Simulation summary

Cl1 F1 H1 Rb1 (R3m, #160); r²SCAN; electronic permittivity: 1.89; lowest optical vibration at Γ: 90 cm⁻¹; highest vibration at Γ, with the longitudinal shift: 2676 cm⁻¹; mean frequency of the polar vibrations: 104 cm⁻¹
Cs1 O2 Tl1 (R-3m, #166); r²SCAN; electronic permittivity: 2.71; lowest optical vibration at Γ: 52 cm⁻¹; highest vibration at Γ, with the longitudinal shift: 765 cm⁻¹
SbF3 (Aea2); r²SCAN; electronic permittivity: 2.72; lowest optical vibration at Γ: 26 cm⁻¹; highest vibration at Γ, with the longitudinal shift: 607 cm⁻¹
cubic double perovskite Ba2LuBiO6; r²SCAN; electronic permittivity: 4.57; lowest optical vibration at Γ: -86 cm⁻¹; highest vibration at Γ, with the longitudinal shift: 706 cm⁻¹
KCN2H (Cm, #8); r²SCAN; electronic permittivity: 2.30; lowest optical vibration at Γ: 88 cm⁻¹; highest vibration at Γ, with the longitudinal shift: 3366 cm⁻¹; mean frequency of the polar vibrations: 108 cm⁻¹
Cs1 F1 I2 O5 (Cm, #8); r²SCAN; electronic permittivity: 3.14
BeP2O6 (beryllium metaphosphate) (Cc, #9); r²SCAN; electronic permittivity: 2.09
As2 Sr1 Zn2 (P-3m1, #164); r²SCAN; electronic permittivity: 10.78; lowest optical vibration: 66 cm⁻¹; highest vibration at Γ, with the longitudinal shift: 228 cm⁻¹; frequency of Sr in step with its own copies: 117 cm⁻¹
In2 S6 Zn3 (P2/m, #10); r²SCAN; electronic permittivity: 5.59; lowest optical vibration at Γ: 27 cm⁻¹; highest vibration at Γ, with the longitudinal shift: 375 cm⁻¹
WO3 (P63cm); r²SCAN; electronic permittivity: 4.74; lowest optical vibration at Γ: -35 cm⁻¹; highest vibration at Γ, with the longitudinal shift: 1055 cm⁻¹ [measured: WO3 (P21/c): electronic permittivity = 5 (300 K)]
B1 Ga1 Hg1 Se4 (I-4, #82); r²SCAN; electronic permittivity: 8.46
Ba2B3S6I (R32); HSE06; electronic permittivity: 3.63; lowest optical vibration at Γ: 36 cm⁻¹; highest vibration at Γ, with the longitudinal shift: 969 cm⁻¹